KFe2TcS4 (space group Cm, no. 8)
functional: r2SCAN+rVV10
remark: the magnetic order is undecided
largest atomic moment: 2.69 μB
magnetisation: 0.00 T

UCoNiSi2 (space group P4/nmm)
functional: r²SCAN
bulk modulus: 156 GPa

TcO(SO$_4$)·H$_2$O (space group C2, monoclinic)
functional: r²SCAN
volume: 11 Å³/atom

FeRuF$_6$ (space group P$\bar{1}$, triclinic)
functional: PBE+U
density: 3.98 g/cm³

Ca4MnO5 (space group P4/nmm)
functional: r2SCAN+U
formation energy: -3.0 eV/atom

CsAlI$_4$ (space group P2$_1$/m, monoclinic)
functional: r2SCAN+rVV10
formation energy: -1.2 eV/atom

ThRh$_6$SbAs$_3$ (space group P$\bar{6}$m2, hexagonal)
functional: r²SCAN
formation energy: -0.7 eV/atom

In$_2$TiCl$_6$ (space group Fm$\bar{3}$m, cubic)
functional: HSEsol
formation energy: -1.4 eV/atom